First-principles data

* InP, gold interstitial (Au$_{\mathrm{i}}$), in the q = +1 charge state: DFT-r2SCAN distance between Au and its 3 nearest P neighbours 2.51 Å, longitudinal force constant Φ$_L$(Au–P) for the 3 P atoms nearest to Au 3.1 eV/Å², distance between Au and its 3 nearest In neighbours 2.76 Å, longitudinal force constant Φ$_L$(Au–In) for the 3 In atoms nearest to Au 3.7 eV/Å²